Formula  System  Functional  Remark  Result
ethylcyclopentadiene dehydrogenation (EtCpH* → EtCp* + H*) on Ir(111)  EtCpH: 1-ethylcyclopentadiene  optB88-vdW//rev-vdW-DF2  not checked against measurements  reaction energy with each species adsorbed separately -0.33 eV
bare TiN(100)  reaction RuO4 → RuO3* + O* at a full inhibitor layer of isopropanol (bound by iPrOH → C3H7O* + ½ H2; 5.0 per nm²), less one molecule per cell,, 1.78 nm² cell  r2SCAN+rVV10  not checked against measurements; its electronic state is in doubt; other bonds change too  ΔE_r for forming the adsorbed products from the non-interacting reactants -8.40 eV
the reaction CH3CH2CH2* → CH3CHCH2* + H* on Si-terminated NiSi2(111)  -  RPBE//rev-vdW-DF2  not checked against measurements  reaction energy with each species adsorbed separately 0.72 eV
decomposition of surface-bound HCHO to CH2* and O* on Ru/Si-terminated CsCl-type RuSi (110)  -  r2SCAN+rVV10//rev-vdW-DF2  not checked against measurements  reaction energy with each species adsorbed separately -0.58 eV
otherwise clean In0.5Ga0.5P(110) surface  reaction CH3* + H* → CH4(g) (recombinative desorption) at two bonded surface atoms (Ga-CH3 and P-H), lateral cell area of 1.36 nm²  RPBE//r2SCAN+rVV10  not checked against measurements; one random arrangement of the alloy  E_rxn to fully separated products -0.42 eV; reaction energy to the adsorbed products, before desorption -0.26 eV; desorption energy of the gas-phase product -0.16 eV
decomposition of surface-bound Al(CH3CH(CH2)CH3)(Me-amd) to adsorbed Al(CH3CH(CH2)CH3) and adsorbed N,N'-dimethylacetamidinate on the Al/Co-terminated (110) face of CoAl  Me-amd: N,N'-dimethylacetamidinate  r2SCAN+rVV10//rev-vdW-DF2  this method puts whole depositions too far uphill; the slab's lower magnetic state isn't used  reaction energy with each species adsorbed separately -0.24 eV
SiHBr2* dissociation into SiHBr* and Br* on the Si-terminated C49-TiSi2(021) surface (a < c < b)  -  r2SCAN+rVV10//rev-vdW-DF2  not checked against measurements  reaction energy with each species adsorbed separately -0.69 eV
the reaction H2O* → OH* + H* on Si-terminated NbSi2(10-12)  -  optB88-vdW//rev-vdW-DF2  not checked against measurements  reaction energy with each species adsorbed separately -1.25 eV
Ag(111) with 3.5 F per nm² on its terrace  etch step *AgF + *F → AgF2(g) (the Ag is an adatom, and takes F from the terrace), 1.15 nm² cell  rev-vdW-DF2//r2SCAN+rVV10  not checked against measurements; the open-shell product is less sure  ΔE to the separated products 3.00 eV; desorption energy of the volatile product 3.15 eV; desorption energy of the gaseous product relative to its most stable adsorbed state found 3.26 eV
SiI3CH2CHCH2* → CH2CHCH2* + SiI3* on Si-terminated IrSi(011) (b < a < c)  -  RPBE//rev-vdW-DF2  not checked against measurements  reaction energy with each species adsorbed separately -1.32 eV
amorphous HfO2 with 6.7 OH per nm²  reaction O-H* + Hf(MeCp)2Me(OMe) → O-Hf(MeCp)2Me* + MeOH (Hf(MeCp)2Me(OMe) = methoxo(methyl)bis(methylcyclopentadienyl)hafnium) at a full inhibitor layer of butanethiol (bound by BuSH + OH* → C4H9S* + H2O; 3.3 per nm²), 1.19 nm² cell  optB88-vdW//r2SCAN+rVV10  not checked against measurements; a surface atom is drawn up, over an unknown barrier; one patch of a glass that a learned potential made; other bonds change too; the separated products may be too high  reaction energy from the separated reactants to the separated products 0.43 eV
clean Ru(0001)  reaction W(CO)5* → W(CO)4* + CO* (further dissociation; following W(CO)6 → W(CO)5* + CO*; the grafted W is bonded to four Ru of the surface), lateral cell area of 1.01 nm²  RPBE//r2SCAN+rVV10  not checked against measurements; the initial surface has a lower form  energy of the products relative to the reactants -0.27 eV
dissociation of adsorbed SiCl2N(CH3)2 into SiClN(CH3)2* and Cl* on Si-terminated t-WSi2(112) (tetragonal)  -  r2SCAN+rVV10//rev-vdW-DF2  not checked against measurements  reaction energy with each species adsorbed separately -0.09 eV
clean Mo(110)  reaction GaCl3 → Ga* + Cl* + Cl* + Cl* (in which further bonds part too), slab cell with a surface area of 1.12 nm²  r2SCAN+rVV10  not checked against measurements; other bonds change too  energy change from isolated reactants to adsorbed products, surface annealed -5.30 eV
H/Si(100)-(2×1) at one H per dimer atom  reaction Si-H* + Hf(MeCp)2Me(OMe) → Si-OMe* + HfH(MeCp)2Me (Hf(MeCp)2Me(OMe) = methoxo(methyl)bis(methylcyclopentadienyl)hafnium), slab cell with a surface area of 1.18 nm²  HSE06-D3(BJ)//r2SCAN+rVV10  not checked against measurements  reaction energy from the separated reactants to the separated products 0.60 eV
amorphous SiO2 with 4.1 OH/nm²  reaction O-H* + Hf(NMe2)4 → O-Hf(NMe2)3* + HNMe2 (Hf(NMe2)4 = tetrakis(dimethylamido)hafnium) at a full inhibitor layer of acetic acid (bound by AcOH + OH* → C2H3O2* + H2O; 3.4 per nm²), slab cell with a surface area of 1.45 nm²  rev-vdW-DF2//r2SCAN+rVV10  not checked against measurements; one patch of a glass that a learned potential made; the slab has a lower form  ΔE_r for forming the adsorbed products from the non-interacting reactants -0.97 eV; reaction energy from the separated reactants to the separated products -0.83 eV